DFT results

ZnTe(112̄0) (P6₄22, no. 181), 5.0 Å thick
functional: DFT-HSE06
mean distance to the closest neighbouring atom: 2.580 Å
geometric slab thickness excluding atomic radii: 3.944 Å
minimum interatomic distance: 2.505 Å

Zn₂CuBa (R3̄m, no. 166)
functional: PET-OMAD-S (machine-learned potential)
cell volume per atom: 22.6 Å^3/atom

NbTaC₂(112̄0) (R3m, no. 160), 7.7 Å thick
functional: DFT-r2SCAN
work function φ: 3.95 eV

YbCr2Si2 (I4/mmm), Ca substituting for Yb, 1 in 5
functional: DFT-r2SCAN
remark: doubtful: it relaxed to a cell whose proportions differ from the given one's by over 8%; 4f moments left out
DOS within ~0.4 eV of EF: 0.439 states/eV per atom
degree of spin polarisation around EF: -3.30 %
total magnetization of the cell: 30.7 μ_B
largest atomic spin magnetic moment: 3.204 μ_B

ZrNH (P4/nmm, no. 129)
functional: DFT-r2SCAN
lattice constant a: 3.726 Å
c-axis length: 5.047 Å
ρ: 5.037 g/cm³
mean distance to the closest neighbouring atom: 2.212 Å
average distance from Zr to its 8 nearest neighbors: 2.260 Å

Nb₂AsP (C2, no. 5), Ta replacing Nb (site 5 of 5), sublattice concentration 1/16
functional: DFT-r2SCAN
remark: doubtful: the k-points may have missed a band edge, or a crossing of bands
theoretical HOMO-LUMO gap: 0.150 eV

Ga3AlN2P2 (Amm2), neutral Al-on-Ga antisite (site 2 of 2), 32-atom cell, from the pure elements
functional: optB88-vdW
remark: doubtful: it includes the strain energy of another functional's geometry
defect formation energy: -1.48 eV

AlPt₂Ti(110) (P4/mmm, no. 123), 8.0 Å thick
functional: MS-B86bl
work function φ: 4.46 eV

RbI₃(010) (Pnma, no. 62), 13.1 Å thick
functional: HISS
EA: 3.66 eV

Sn₃Ge₄Si₅ (Pm, no. 6), P replacing Ge (next to 2 Ge and 2 Si), sublattice concentration 1/8
functional: r2SCAN+SOC
DOS within ~0.4 eV of EF: 0.128 states/eV per atom

FeRbO₆I(112̄0) (P312, no. 149), 10.1 Å thick
functional: DFT-r2SCAN
mean distance to the closest neighbouring atom: 1.926 Å
geometric slab thickness excluding atomic radii: 10.44 Å
minimum interatomic distance: 1.602 Å

HfSe₂, 2D sheet
functional: DFT-HSE06
ionization potential (IP): 6.16 eV